Calculated properties

Calculations on SiSn (R3m, rhombohedral) (shear strain of +5.4% between the [1-100] and [11-20] directions) with DFT (r2SCAN) yield a mean density of states in a window of roughly ±0.2 eV centred on EF of 0.082 states/eV per atom.

Calculations on GeSi5C6 (P3m1, trigonal) with PET-OMAD-S+D3(BJ) (machine-learned potential) yield a volume per atom of 10.4 A^3/atom.

Calculations on ScLuAl2O6 (P21/c, monoclinic) with SevenNet-l3i5 (machine-learned potential) yield a bulk modulus B of 145 GPa.

With EAM (force field), we obtain for L1₂-ordered AgPt3 (uniaxially strained by -3% along [001]) an E_strain of 5.677 meV per atom and a longitudinal stress in uniaxial tension (+) or compression (−) of -3.903 GPa.